Calculated properties

According to r2SCAN+rVV10, MoOCl4 adsorbed on a full inhibitor layer of pyridine (bound by pyridine → C5H4N* + ½ H2; 4.7 per nm²) on W (110), bare (1.48 nm² surface unit cell) (remark: the adsorbed precursor is ionized, so this holds only at about one per cell) has a shortest Cl–H distance between the molecule and an inhibitor (Cl in the molecule, H in the inhibitor) of 2.66 angstrom, a vertical position of the precursor's Mo atom relative to the topmost non-hydrogen atom of the unperturbed layer, positive above of 2.1 angstrom and a Bader net charge of the adsorbate of -0.92 e.
According to rev-vdW-DF2, the reaction MoCp(CO)2(NO)* → Mo(cyclo[CCHCHCHCH])(CO)2(NO)* + H* on Mo(111) (remark: this method missed its lab check; the barrier may be too low, as DFT didn't follow the whole path; it probably has a faster way to split) has an activation barrier relative to the adsorbed reactant of 1.01 eV and a transition-state energy referenced to the vapour-phase reactant of -4.48 eV.
At the HSE06 ΔSCF level, a Si atom (bonded to 1 O at 1.65 Å, 1 N at 1.79 Å and 2 C at 1.80 to 1.92 Å; 1.8 Å from the defect's centre; 0.7 Å into the 4H-SiC from the interface) at a C dangling bond (backed by three Si) (charge -1; 0.7 Å into the 4H-SiC from the interface) in a stack of SiO₂ (nitrided) on SiC (4H polytype, (112̄0) plane) (remark: atoms' shifts narrowly missed their lab check; one small model of the interface; the frozen core made Si's shifts 12% too large in test molecules) shows a ΔEB(Si 2p) relative to the same atom in the defect-free system of -1.10 eV.
At the r²SCAN level, a Zn atom (bonded to 4 O; 2.13 Å from the defect) at interstitial H (charge -1; as a hydroxyl; nearest metals Zn at 2.1 Å, Ga at 2.3 Å, Ga at 2.5 Å, In at 2.9 Å and In at 3.2 Å) in amorphous InGaZnO4 (cooled at 270 K/ps) (remark: not checked against measurements; a learned potential made the glass; metals trap two of the electrons, and in HSE06 such forms are almost never as stable as charge +1; includes a lasting rearrangement of the glass; without the cell's charged background, about 0.2 eV higher per unit of positive charge; with the core hole its sign may differ) shows a Zn 1s binding energy shift in the initial-state approximation, relative to the Zn mean in the pristine film of 0.03 eV and a Zn 1s binding energy shift without final-state effects, relative to the same atom in the absence of the defect of -0.60 eV.
According to ωB97X-D3(BJ), the gas-phase ligand exchange Cu(iPr-amd) + Zn(C2H5)2 → Cu(C2H5) + Zn(iPr-amd)(C2H5) (iPr-amd: N,N'-diisopropylacetamidinate) has a ΔS_rxn at 298 K and 1 bar of -12.6 J/(mol K) and a change in zero-point energy on reaction of 0.5 kJ mol⁻¹.
According to HSE, YNiIn (P-62m) (r2SCAN structure) has a G/A (ballistic) across (0001) of 0.618 ×10¹⁵ S/m², a G/A (ballistic) across (101̄0) of 0.406 ×10¹⁵ S/m², a G/A (ballistic) across (112̄0) of 0.405 ×10¹⁵ S/m² and a G/A (ballistic) across (101̄1) of 0.640 ×10¹⁵ S/m².
At the PBEsol on HSE06 geometries level, the model's only O atom bonded to one Al and one Ga in the amorphous Al2SiO5 in a stack of Al2SiO5 on GaN(0001) (remark: atoms' shifts narrowly missed their lab check; one small model of the interface) shows an initial-state O 1s core-level shift relative to the mean line inside amorphous Al₂SiO₅ of -0.87 eV.
According to LDA on PBEsol geometries, random vacancies on the Al sublattice of Al₅W intermetallic (P6₃22) (defect-to-lattice-site ratio 6.2:100, corresponding to 8% of the aluminum positions) (remark: many defects may have changed form on relaxing) has a Fermi-level DOS per atom of 0.38 states/(eV atom).
According to r2SCAN-D4/SMD//B3LYP-D4 with no outer waters, [Ru(NH₃)₄(H₂O)₂]³⁺ + NH₃ ⇌ [Ru(NH₃)₅(H₂O)]³⁺ + H₂O in water (remark: the same calculation in ωB97M-V/SMD missed its lab check; the method's mean absolute error on like measurements is 8.8 log units) has a log K for binding at 25 °C of 8.2.
At the r2SCAN+rVV10 level, a surface Rh atom (bonded to 9 Rh, and to N of the adsorbate; 0.1 Å above the adsorbate-free surface's top heavy atom; one of 2 alike) beside intact adsorbed SiH(NMe2)3 on bare (111)-oriented rhodium surface (adsorbate coverage of 1.01 per nm²) (remark: partly dissociated, with a bond stretched by over 18%; at best metastable, as a reacted form is lower) shows a shortest Rh–Rh bond length of 2.68 angstrom, a maximum bond distance r_max(Rh–Rh) of 2.75 angstrom and a bond length between surface Rh and adsorbate N of 2.10 angstrom.
According to r2SCAN-D4//PBE0-D3(BJ), the gas-phase reaction Hf(NMe2)3(OCH2CF3) → Hf(NMe2)3 + OCH2CF3 (remark: not checked against measurements) has an enthalpy of bond dissociation at 298 K of 497.8 kJ mol⁻¹.
At the ωB97M-V//ωB97X-D3(BJ) level, the gas-phase dissociation GaH(OMe)2⁻ → GaH(OMe) + OCH3⁻ (remark: not checked against measurements) shows an energy change on dissociation at 0 K of 2.70 eV.
At the LDA on r2SCAN+rVV10 geometries level, the (Fe_Ti–V_O) defect associate at the 180° domain wall lying in the (100) plane of tetragonal PbTiO₃ (SrTiO₃-clamped a and b, pair at (0.5, 0.5, 0.5) and (0, 0.5, 0.5) of nonpolar parent cell, total charge +1, DW area 65 Å²/pair, moving DW kept flat) (remark: not checked against measurements; may not be converged with the cell's length) shows an intrinsic domain-wall motion barrier (no defect) for the same wall area of 0.360 eV.
According to PBE0-D3(BJ)//ωB97X-D3(BJ) (ωB97X-V for some structures), the gas-phase silylation Mo(CH2CHCH2)Cp(CO)2 + SiH4 → Mo(CH2CHCH2)(SiH3)(CO)2 + CpH (remark: not checked against measurements) has an enthalpy change of the reaction at 298 K of 224.0 kJ mol⁻¹.
At the CCSD(T)//ωB97X-D3(BJ) level, gaseous RuFCl2 (name: dichlorofluororuthenium) (remark: not checked against measurements; a ground state's spin is unsure) shows an IP_ad of 9.86 eV.
At the r2SCAN on r2SCAN+rVV10 geometries level, magnesium on the lithium sublattice at the 180-degree (112̄0) domain wall in R3c-phase LiNbO₃ (Y wall, defect charged +1, at (0.25, 0.25, 0.25) of the rhombohedral cell of the unpolarized parent, 82 Å² of wall for each defect) (remark: not checked against measurements) shows an intrinsic domain-wall motion barrier (no defect) for the same wall area of 0.214 eV.
At the r2SCAN+rVV10 level, a single WS₂ layer on BcB sites between two MoS₂ layers on AbA sites (registry given bottom first, anions in caps, strained to a shared lattice constant a) (remark: not checked against measurements) shows a calculated electronic band gap of 1.06 eV.
According to HSE06 on r2SCAN+rVV10 geometries, an unsupported 8-cation-layer (011) slab cleaved from ferroelectric o-HfO₂ (Pca21) (c as polar axis, positive polar surface functionalized with NH₂⁻ and negative one with H⁺, areal density 1 per 37 Å² each) (remark: not checked against measurements; sensitive to the arrangement of H; the k-mesh can miss a band edge) has an IP of the P+ surface of 6.50 eV, an ionization energy (IE) at the face with negative polarization charge of 5.38 eV, an EA of the positively polarized surface of 2.43 eV, an EA (negative polar face) of 1.31 eV and a calculated electronic band gap (counting any surface states) of 4.07 eV.
According to r2SCAN + SOC, KHg₂ intermetallic (Imma) (r2SCAN-optimized geometry with lattice parameters a < b < c) has a vF (Fermi-surface average) of 6.20 ×10⁵ m/s.
According to ωB97M-V//ωB97X-D3(BJ), the gas-phase ion-pair formation e⁻ + InH(NMe2) → InH⁺ + NMe2⁻ + e⁻ (remark: not checked against measurements) has a thermochemical threshold at 0 K of 8.60 eV.
At the HISS + one-dimensional multiphonon theory with HSE06 coupling level, a molybdenum-on-gallium substitution in α-GaN (M_tot = 1 μ_B at q = +2, M_tot = 2 μ_B at q = +1) (remark: other routes probably dominate; such values missed their lab check badly, and real capture can be far faster) shows a direct multiphonon-emission cross section for conduction-band electron capture at 300 K, q = +2 of 1.1e-24 cm².
According to LAK on r2SCAN geometries, an In atom (bonded to 5 O at 2.01 to 2.23 Å) in In-Ga-Zn oxide (amorphous, 4:2:3 metal atomic ratio) (defect-free quenched configuration #4) (remark: such values missed their lab check, which had only other elements; a learned potential made the glass) has a ¹¹⁵In nuclear quadrupole coupling constant (C_Q) of -227 MHz.
According to r²SCAN, Cl at the Σ9 (221)[11̄0] symmetric tilt grain boundary in fcc Ir (replacing Ir, 4.51 solute atoms per nm²) (remark: the solute changed the boundary's structure) has a min. Cl-Ir interatomic distance, d_min of 2.33 angstrom, a minimum Cl–Cl separation of 2.72 angstrom, a q_Bader(Cl solute) of -0.36 e and an expansion normal to the boundary relative to the clean boundary of 0.10 angstrom.
At the DFT-LDA level, polar orthorhombic (Pca21) ZrO₂ with Er on 6.25% of the cation sites and compensating vacancies on 1.56% of the O sites ((001) thin film under +2% epitaxial strain, equal biaxial, one Zr₃₀Er₂O₆₃ SQS supercell, single-domain, Cartesian 1 along the longest lattice vector of the polar cell, 3 along +P with fluorite as the zero of polarization) (remark: not checked against measurements) shows a piezoelectric modulus e33 of -2.12 C/m², a piezoelectric modulus e31 of -1.81 C/m², a piezoelectric modulus e32 of -1.74 C/m², a piezoelectric modulus e15 of -0.35 C/m² and a piezoelectric modulus e24 of 0.61 C/m².
According to HSE06 on r2SCAN geometries, 0.781 at.% Bi-substituted Si (Fd-3m, impurity density 3.9×10²⁰ cm⁻³) (regularly spaced neutral dopants, constrained to the pristine r2SCAN cell, no SO coupling) (remark: not checked against measurements) has a ratio of doped to pristine band group velocity at the Fermi level, with supercell folding corrected for of 1, a Bloch character of the unfolded band at the Fermi energy of 85 %, a relative Bi weight in the band's Fermi-surface states of 4.9 % and a replaced-atom character of the undoped band at the Fermi surface of 0.8 %.
According to HSE, palladium cadmium selenide (Pd₅CdSe) (P4/mmm) (structure optimized with r2SCAN) has a ρ₀λ product along a (constant mean free path approximation) of 26.1 ×10⁻¹⁶ Ω m², a ρλ along the c axis at constant λ of 27.2 ×10⁻¹⁶ Ω m² and a product of bulk resistivity and electron mean free path ρ0λ (constant λ, conductivity averaged over directions) of 26.5 ×10⁻¹⁶ Ω m².
At the HSE06 ΔSCF on r2SCAN+rVV10 geometries level, an N atom (in C16H41HfN4; bonded to H, 2 C and Hf; donating an H bond to O) of reacted Hf(NEt2)4 (turned into C16H41HfN4 (with H from the slab, on O)) on a-SiO₂ (4.1 OH/nm²) (adsorbate coverage of 0.34 per nm²) (remark: not checked against measurements; one small patch, and a learned potential made the glass; the surface is metastable, as it has a lower form; other products may be lower) shows a core-level N 1s binding-energy shift (relative to N bonded to 2 C and Hf in gaseous Hf(NEt2)4) of 2.53 eV.
At the ωB97M-V//ωB97X-D3(BJ) level, the gas-phase dissociation CF3CH2CHF2 → CF3CH2CHF + F (parent molecule: 1,1,1,3,3-pentafluoropropane) (remark: not checked against measurements) shows a dissociation energy at 0 K of 5.11 eV.
At the r²SCAN level, an O atom (bonded to 1 In and 2 Ga; 2.38 Å from the defect) at an O vacancy holding two H (charge 0; as two H on metals; the missing O was bonded to 2 In and 1 Ga; nearest metals In at 1.8 Å, Ga at 1.8 Å, In at 2.3 Å, Ga at 3.1 Å and Ga at 3.2 Å) in In-Ga-Zn oxide (amorphous, 1:3:2 metal atomic ratio) (remark: not checked against measurements; a learned potential made the glass; with the core hole its sign may differ) shows an O 1s binding energy shift in the initial-state approximation, relative to the O mean in the pristine film of 0.37 eV and an O 1s binding energy shift without final-state effects, relative to the same atom in the absence of the defect of 0.31 eV.
According to GGA-PBEsol, Nb at the Mo/TiN coincidence phase boundary, (110) plane of Mo against the Ti-terminated (111) plane of TiN (areal solute density 1/0.98 nm⁻², commensurate 14:13 surface cells, θ = 0.8°, ε(TiN) = 0.2%, -2.7%) (remark: the same calculation in r2SCAN missed its lab check; an idealized interface, with no sites tried inside the TiN) has a Rice-Wang change in cleavage work per impurity atom (negative when embrittling), impurity left on the Mo side of the cleaved interface of -0.26 eV.
At the r²SCAN level, Alᵢ migration in zirconium nitride (ZrN) (Fm3̄m) (remark: not checked against measurements) shows a migration barrier in all three dimensions of 2.16 eV and a dissolution energy of Al at the rate-limiting saddle point (reference: bulk aluminum) of 10.41 eV.
At the LAK on r2SCAN geometries level, an In atom (bonded to 6 O; 3.62 Å from the defect) at an O vacancy holding one H (charge +1; as H on metal; the missing O was bonded to 3 In; nearest metals In at 1.6 Å, In at 2.2 Å, In at 2.4 Å, In at 3.1 Å and In at 3.8 Å) in In₂O₃ with an amorphous structure (remark: such values missed their lab check, which had only other elements; a learned potential made the glass; includes a lasting rearrangement of the glass) shows a ¹¹⁵In nuclear quadrupole coupling constant (C_Q) of 201 MHz.